DFT results

rev-vdW-DF2//r2SCAN+rVV10 predicts that the reaction BH3(g) + Cl* → BH2* + HCl(g) (exchange with a surface group; the two bonds swap partners) at a surface Ge atom on chlorine-covered germanium (111) surface (1.25 nm² slab cell) (remark: not checked against measurements) has a reactant adsorption energy (negative if bound) of -0.22 eV, a reaction energy ΔE, separated reactants → separated products of 0.17 eV, a pre-desorption reaction energy, from separated reactants to adsorbed products of 0.03 eV and an energy required to desorb the gaseous product of 0.14 eV. ωB97M-V//r2SCAN+rVV10 gives the reaction O-ZnCl* + Sb(SiMe3)3 → O-Zn(Sb(SiMe3)2)* + SiMe3Cl (ligand swap with a co-reactant; following O-H* + ZnCl2 → O-ZnCl* + HCl; the grafted Zn is bonded to one O and one OH of the surface) on hydroxylated (101) surface of α-cristobalite SiO2, 4.9 OH nm⁻², all single silanols (1.63 nm² slab cell) (remark: not checked against measurements) a reactant adsorption energy (negative if bound) of -1.59 eV, a reaction energy ΔE, separated reactants → separated products of -0.67 eV, a best-site reaction energy including product desorption, from separated reactants to separated products (best of the sites found) of -0.76 eV, a pre-desorption reaction energy, from separated reactants to adsorbed products of -1.29 eV and an energy required to desorb the gaseous product of 0.62 eV. r2SCAN+rVV10 predicts that the etch step CH3Cl(g) → CH3 (on 1 Si) + Cl (on 1 Si) (CH3Cl breaking its C-Cl bond) on bare Si(111)-(2×2) with adatoms and rest atoms (lateral cell area of 1.54 nm²) (remark: not checked against measurements) has a reactant adsorption energy before reaction (negative means binding) of -0.37 eV and a ΔE from the separated reactants to the product of -3.44 eV.